Formula	Symmetry	System	Theory	Remark	Formation energy [eV/atom]
Re3Ir	I4/mmm, #139	-	r²SCAN	-	-0.1
NbWAl10	P321, #150	2 + 2 superlattice	PBEsol	-	-0.2
Fe2PdPtNi4	Pmm2, #25	1 + 1 superlattice	LAK	doubtful: it includes the strain energy of another functional's geometry	-0.1
FePt2Cu	P4/mmm	-	PBE	not the ground state	-0.2
ZrTi2VSi2Ge2	Pmm2	1 + 1 superlattice	RPBE	-	-0.4
FeTeS	Pmn21, #31	-	MACE-MPA-0 (machine-learned potential)	doubtful: it relaxed to a cell whose proportions differ from the given one's by over 8%	-0.2
Sc2AlGaO6	R3, #146	-	PBEsol	doubtful: it includes the strain energy of another functional's geometry	-3.1
GaInNAs	P3m1, #156	-	PBE	-	0.2